DFT results

Compound & System & Method & Remark & ν at 50% cumulative κ$_L$ [THz] & Phonon mean free path ℓ at which the normalised accumulated κ is 50% [nm] \\
\hline
4H-SiC & substitutional Co on the C site (Co$_{\mathrm{C}}$), 4H, C k site, -1 charge state, off-center Co, resembling a vacancy–interstitial pair, free-carrier scattering neglected, defect concentration 1×10²⁰ cm⁻³, 300 K, RTA & r²SCAN + T-matrix and Boltzmann transport & this method missed its lab check on dopants that give free carriers; the defect's scattering is probably a little low & 2.4 & 2200 \\